{"formula": "La₃MoN₅", "sg": "I4/mcm, no. 140", "xc": "HSE", "calculated band gap [eV]": 1.48}
{"formula": "BaMg(CO3)2", "sg": "R-3c", "xc": "HSE", "calculated least direct gap [eV]": 6.26}
{"formula": "WCo₃B₄", "sg": "Pm, no. 6", "xc": "r²SCAN", "net moment [μB/atom]": 0.00}
{"formula": "AgO", "sg": "Pm-3m", "xc": "GGA-PBE", "shear modulus [GPa]": 36, "Young's modulus [GPa]": 98}